DFT results

| Crystal | Symmetry | Case | Method | Result |
|---|---|---|---|---|
| Fe3Zn | Immm | - | PBEsol+SOC | density of states within about 0.2 eV of the Fermi level 0.761 states/eV per atom; largest spin moment on one atom 2.239 μB; largest orbital moment on one atom, in size 0.054 μB; energy relative to the Fm-3m structure -20.04 meV/atom |
| AgAu2Al3In | Amm2 | constrained to the AgCu2Al3In lattice | PBEsol | density of states within about 0.4 eV of the Fermi level 0.361 states/eV per atom |